DFT results

Calculations on the reaction O-H* + MoCl5 → O-MoCl4* + HCl at a full inhibitor layer of benzotriazole (bound by benzotriazole + OH* → C6H4N3* + H2O; 3.6 per nm²) on OH-terminated amorphous Al2O3 (7.2 OH nm⁻²) (1.11 nm² supercell, gas pressure 10 Pa) with transition-state theory on rev-vdW-DF2//r2SCAN+rVV10 (remark: not checked against measurements; a structure isn't fully relaxed; from a constrained structure, not a true saddle; one patch of a glass that a learned potential made; the final products' energy is unknown; the slab has a lower form; with estimated vibrations) yield a log₁₀ of the net reaction rate per surface site (s⁻¹) at 250 °C, side reactions ignored of -35.2, a log₁₀ of the net reaction rate per surface site (s⁻¹) at 400 °C, side reactions ignored of -27.9 and a log₁₀ of the net reaction rate per surface site (s⁻¹) at 550 °C, side reactions ignored of -23.2.